As1 Ga2 In1 P2 (P3m1), Se_P center (next to 3 Ga and 1 In), 1 in 8
functional: PET-OMat-S (machine-learned potential)
substitution energy: -0.1 eV

InGaO3 (P63/mmc), Zn substituting for Ga, 1 in 6
functional: PBE
substitution energy: 2.7 eV

As1 Ga4 P3 (R-3m), Si_As center, 1 in 4
functional: PBE
substitution energy: 0.9 eV

GaAl5N6 (P3m1), Se substituting for N (site 5 of 6), 1 in 24
functional: PBEsol
remark: doubtful
substitution energy: 4.4 eV